Computed values

Task: estimate the MACE-MPA-0 (machine-learned potential) result for the (110) surface of HgGeSb2 in I-42d (11.2 Å film).
Answer: E_surf 0.27 J m-2

Task: estimate the HISS result for the (110) surface of YAu4 in C2/m (10.6 Å film) (remark: doubtful: it includes the strain energy of another functional's geometry).
Answer: E_surf 1.34 J m-2

Q: What does PBEsol give for tetragonal WTaGe2Si2 (110) in P4/mmm (11.6 Å thick layer)?
A: The E_surf is 2.18 J m-2.

Task: estimate the PBEsol result for hexagonal Gd2O3 (0001) (11.7 Å thick layer).
Answer: E_surf 0.86 J m-2

Q: What does HSE06 give for cubic Tl2GeF6 (110) in Fm-3m (6.0 Å thick layer) (remark: doubtful: it includes the strain energy of another functional's geometry)?
A: The E_surf is 0.08 J m-2.

Q: What does HSE06 give for tetragonal Au2YMg2 (100) in I4/mmm (8.1 Å thick layer) (remark: doubtful: it includes the strain energy of another functional's geometry)?
A: The E_surf is 0.95 J m-2.

Task: estimate the PBEsol result for trigonal FeCs2F6 (11-20) in P-3m1 (9.1 Å thick layer).
Answer: E_surf 0.21 J m-2

Q: What does rMS-RPBEl give for rhombohedral AlZn2Ba (11-20) in R3m (6.5 Å thick layer) (remark: doubtful: it includes the strain energy of another functional's geometry)?
A: The E_surf is 0.59 J m-2.

Q: What does PET-OMAD-S (machine-learned potential) give for body-centered cubic V (111) (3.4 Å thick layer)?
A: The E_surf is 2.75 J m-2.
When V (bcc, Im-3m) is measured, the mean surface energy is 2.5 J/m².

Q: What does PBEsol give for the (110) surface of Cu7Al3 in C2/m (10.7 Å film)?
A: The E_surf is 1.84 J m-2.

Task: estimate the HSE06 result for the (110) surface of AgAuPdSn in F-43m (18.4 Å film) (remark: doubtful: it includes the strain energy of another functional's geometry).
Answer: E_surf 0.74 J m-2

Task: estimate the r2SCAN result for tetragonal BiSrBaF2 (100) in I4mm (4.1 Å thick layer) (remark: doubtful: it includes the strain energy of another functional's geometry).
Answer: E_surf 0.54 J m-2

Q: What does r2SCAN+rVV10 give for orthorhombic Ni3La3Ge2 (010) in Cmcm (10.3 Å thick layer)?
A: The E_surf is 1.03 J m-2.

Task: estimate the PBEsol result for the (110) surface of MoCr in Pm-3m (6.3 Å film).
Answer: E_surf 3.30 J m-2

Task: estimate the EAM (force field) result for rhombohedral Ni3Pd (10-10) in R-3m (3.7 Å thick layer).
Answer: E_surf 1.85 J m-2

Q: What does r2SCAN+D3(BJ) give for hexagonal RhAuO2 (10-10) in P6_3/mmc (10.6 Å thick layer)?
A: The E_surf is 1.48 J m-2.